Simulation summary

When hexagonal V₂MoTe₆ [P6̄m2, No. 187] is calculated with HSE06 hybrid DFT, the maximum site-projected spin moment is 1.459 μB.

When Ba3NiO4 [R-3c] (-1% uniaxial strain along [0001]) is calculated with DFT (PBEsol), the maximum site-projected spin moment is 1.245 μB, the strain energy is 0.579 meV atom⁻¹ and the uniaxial normal stress (compression negative) is -0.898 GPa.